Q: What does r²SCAN give for the (110) face of tetragonal CuAgYLa (space group P4mm, No. 99) (7.5 Å film)?
A: The surface energy σ is 0.97 J/m2.

Q: What does PBEsol give for the (110) face of tetragonal ScSbSe (space group P4/nmm, No. 129) (13.4 Å film) (remark: doubtful)?
A: The surface energy σ is 0.53 J/m2.

Task: estimate the PET-OMat-S (machine-learned potential) result for the (100) face of tetragonal Pt5Ir4 (space group I4/mmm, No. 139) (8.2 Å film).
Answer: surface energy σ 2.14 J/m2

Task: estimate the HSE06 result for the (101) face of tetragonal Co3TaTi2 (space group P4/mmm, No. 123) (8.2 Å film) (remark: doubtful: it includes the strain energy of another functional's geometry).
Answer: surface energy σ 2.46 J/m2

Task: estimate the vdW-DF-cx result for the (010) face of monoclinic ordered Cd0.2Zn0.8Te (space group Cm, No. 8) (8.7 Å film) (remark: doubtful: it includes the strain energy of another functional's geometry).
Answer: surface energy σ 0.40 J/m2

Task: estimate the HSE06 result for the (110) face of orthorhombic CuSbTe (space group Pnma, No. 62) (8.2 Å film) (remark: doubtful: it includes the strain energy of another functional's geometry).
Answer: surface energy σ 0.44 J/m2

Task: estimate the PBEsol result for the (010) face of orthorhombic TiWHf2O8 (space group Cmm2, No. 35) (10.1 Å film).
Answer: surface energy σ 0.74 J/m2

Task: estimate the PBEsol result for the (110) face of tetragonal Ru5NbTi4 (space group P4/mmm, No. 123) (4.3 Å film).
Answer: surface energy σ 2.55 J/m2